crystal  symmetry  case  method  result
Rh on Ru(0001) at 100 Pa and 170 °C  -  -  RPBE  lowest second-layer exchange energy 0.43 eV; O + H reaction barrier 1.18 eV; OH + H activation energy (E$_a$) 0.83 eV
BaAsS$_3$  P2$_1$/c, monoclinic  -  r2SCAN+rVV10  cell volume per atom 25.5 Å³ per atom
Ba$_2$ZnTeO$_6$  Fm$\bar{3}$m, cubic  (110) facet  DD-RSH-CAM, with the vacuum from r2SCAN+rVV10  E$_{vac}$ − E$_{VBM}$ (DD-RSH-CAM) 8.23 eV; electron affinity (EA) from the DD-RSH-CAM hybrid functional 4.16 eV
Li$_2$SnTeO$_6$  Pnn2, orthorhombic  (010) facet  r2SCAN+rVV10  semilocal ionization energy 8.23 eV; electron affinity E$_{ea}$ calculated with a semilocal XC functional 5.11 eV